compound; space group; case; functional; remark; result
NiAs-type AuSn; -; -; DFT-r2SCAN; -; "meta-GGA (r2SCAN) adsorption energy for *H 0.25 eV; meta-GGA (r2SCAN) adsorption energy for *S -0.31 eV; r2SCAN adsorption energy of H relative to that of S 0.56 eV"
Rh₄Zn₃Al; No. 123; -; DFT-r2SCAN; -; "meta-GGA (r2SCAN) adsorption energy for *H -0.78 eV; meta-GGA (r2SCAN) adsorption energy for *S -1.783 eV; r2SCAN adsorption energy of H relative to that of S 1.00 eV"
MnNi2; I41/amd; (116) surface; DFT-r2SCAN; -; "meta-GGA (r2SCAN) adsorption energy for *H -0.68 eV; r2SCAN-calculated adsorption energy E_ads for CO -1.876 eV; r2SCAN adsorption energy of H relative to that of CO 1.20 eV"
NiAs-type NiBi; P63/mmc; (20-21) surface; DFT-r2SCAN; -; "meta-GGA (r2SCAN) adsorption energy for *H -0.45 eV; meta-GGA (r2SCAN) adsorption energy for *S -0.86 eV; r2SCAN adsorption energy of H relative to that of S 0.40 eV"
Pt₃Au(0001) surface; No. 166; -; DFT-r2SCAN; -; "meta-GGA (r2SCAN) adsorption energy for *H -0.58 eV; meta-GGA (r2SCAN) adsorption energy for *S -2.097 eV; r2SCAN adsorption energy of H relative to that of S 1.51 eV"
Ta₅W₂; No. 166; -; DFT-r2SCAN; -; meta-GGA (r2SCAN) adsorption energy for *H -1.112 eV
WMo(110) surface; No. 227; -; DFT-r2SCAN; -; "meta-GGA (r2SCAN) adsorption energy for *H -0.83 eV; r2SCAN-calculated adsorption energy E_ads for OH -1.49 eV; r2SCAN adsorption energy of H relative to that of OH 0.66 eV"
Ba₃MgIr₂O₉(112̄0) surface; No. 194; -; DFT-r2SCAN; -; meta-GGA (r2SCAN) adsorption energy for *H -1.33 eV
CaCuAs; P63/mmc; -; DFT-r2SCAN; −0.59 eV on another face; meta-GGA (r2SCAN) adsorption energy for *H -0.88 eV
Ti₄Co₄Ge₇; No. 139; -; DFT-r2SCAN; −0.94 eV on another face; meta-GGA (r2SCAN) adsorption energy for *H -0.54 eV
CuPtO₂(111) surface; No. 53; -; DFT-r2SCAN; -; "meta-GGA (r2SCAN) adsorption energy for *H -0.94 eV; r2SCAN-calculated adsorption energy E_ads for CH₃ -0.26 eV; r2SCAN adsorption energy of H relative to that of CH₃ -0.68 eV"
Mo₄Co₂C(111) surface; No. 227; -; DFT-r2SCAN; -; meta-GGA (r2SCAN) adsorption energy for *H -0.84 eV
Zr₂AlGe(001) surface; No. 38; slab: large; DFT-r2SCAN; -; meta-GGA (r2SCAN) adsorption energy for *H -0.61 eV
beta-copper divanadate(100) surface; -; -; DFT-r2SCAN; -; meta-GGA (r2SCAN) adsorption energy for *H -1.29 eV
SrCu₄As₂(0001) surface; No. 166; -; DFT-r2SCAN; -; "meta-GGA (r2SCAN) adsorption energy for *H -0.86 eV; r2SCAN-calculated adsorption energy E_ads for CH₃ -0.20 eV; r2SCAN adsorption energy of H relative to that of CH₃ -0.66 eV"
Li₂AcCu₉(022̄1) surface; No. 166; slab: large; DFT-r2SCAN; -; "meta-GGA (r2SCAN) adsorption energy for *H -0.65 eV; meta-GGA (r2SCAN) adsorption energy for *S -2.82 eV; r2SCAN adsorption energy of H relative to that of S 2.17 eV"
Y₂Zn₃(010) surface; No. 63; -; DFT-r2SCAN; -; meta-GGA (r2SCAN) adsorption energy for *H -0.75 eV
Th₃Pd₁₂Hg(001) surface; No. 123; -; DFT-r2SCAN; -; "meta-GGA (r2SCAN) adsorption energy for *H -0.369 eV; r2SCAN-calculated adsorption energy E_ads for CO -1.24 eV; r2SCAN adsorption energy of H relative to that of CO 0.87 eV"
NpPd₂Si₂(112) surface; No. 139; -; DFT-r2SCAN; -; "meta-GGA (r2SCAN) adsorption energy for *H -0.44 eV; r2SCAN-calculated adsorption energy E_ads for CO -1.21 eV; r2SCAN adsorption energy of H relative to that of CO 0.76 eV"
Li₂Rh₃B₂(110) surface; No. 55; -; DFT-r2SCAN; -; "meta-GGA (r2SCAN) adsorption energy for *H -0.88 eV; meta-GGA (r2SCAN) adsorption energy for *S -2.658 eV; r2SCAN adsorption energy of H relative to that of S 1.78 eV"
BeHfTe(010) surface; No. 63; -; DFT-r2SCAN; -; "meta-GGA (r2SCAN) adsorption energy for *H -0.16 eV; r2SCAN-calculated adsorption energy E_ads for OOH 4.331 eV; r2SCAN adsorption energy of H relative to that of OOH -4.49 eV"
MnP-type zirconium monotelluride(101) surface; -; -; DFT-r2SCAN; -; meta-GGA (r2SCAN) adsorption energy for *H -1.16 eV
MnPt₅(131) surface; No. 65; -; DFT-r2SCAN; -; "meta-GGA (r2SCAN) adsorption energy for *H -0.58 eV; r2SCAN-calculated adsorption energy E_ads for OOH 3.718 eV; r2SCAN adsorption energy of H relative to that of OOH -4.30 eV"
Nb₂SnB(0001) surface; No. 194; -; DFT-r2SCAN; -; meta-GGA (r2SCAN) adsorption energy for *H -1.288 eV
CrAu₄(121) surface; No. 87; -; DFT-r2SCAN; -; meta-GGA (r2SCAN) adsorption energy for *H -0.098 eV
AgCd₃(0001) surface; No. 187; -; DFT-r2SCAN; -; "meta-GGA (r2SCAN) adsorption energy for *H 0.55 eV; meta-GGA (r2SCAN) adsorption energy for *S -0.77 eV; r2SCAN adsorption energy of H relative to that of S 1.32 eV"
NiAs-type niobium(II) sulfide(101̄0) surface; No. 194; -; DFT-r2SCAN; -; meta-GGA (r2SCAN) adsorption energy for *H -0.42 eV
WFeB(210) surface; No. 62; -; DFT-r2SCAN; -; meta-GGA (r2SCAN) adsorption energy for *H -0.901 eV
Nb₂AlC MAX phase(0001) surface; No. 194; slab: large; DFT-r2SCAN; -; meta-GGA (r2SCAN) adsorption energy for *H -1.31 eV
Ca₂RhZn₆(0001) surface; No. 164; slab: large; DFT-r2SCAN; -; "meta-GGA (r2SCAN) adsorption energy for *H -0.30 eV; r2SCAN-calculated adsorption energy E_ads for CO -0.538 eV; r2SCAN adsorption energy of H relative to that of CO 0.24 eV"
hexagonal tungsten mononitride(0001) surface; No. 187; -; DFT-r2SCAN; -; "meta-GGA (r2SCAN) adsorption energy for *H -0.53 eV; meta-GGA (r2SCAN) adsorption energy for *S -2.65 eV; r2SCAN adsorption energy of H relative to that of S 2.12 eV"
Ti5Hg3; Cmmm; (221) surface, slab: large; DFT-r2SCAN; -; meta-GGA (r2SCAN) adsorption energy for *H -1.25 eV